DFT-HSE06 gives NiAs-type titanium monoselenide in No. 194 ((11-20) in-plane biaxial strain of -1%) a lowest optical phonon at the zone centre (negative if imaginary) of 179.1 cm⁻¹.
LDA (VWN) gives ZrSiC2 in P3m1 a hole mass (harmonic mean over directions) of 0.356 m_e.